Ga3In5Se5S3 (P3m1, no. 156), V_Ga^× (site 1 of 3), 48-atom cell, from the pure elements by r²SCAN+D3(BJ) → E_form 2.54 eV
Sn4PdPtCa2 (Amm2, no. 38), V_Pd^×, 32-atom cell, from the pure elements by MS-PBEl (remark: doubtful: it includes the strain energy of another functional's geometry) → E_form 2.04 eV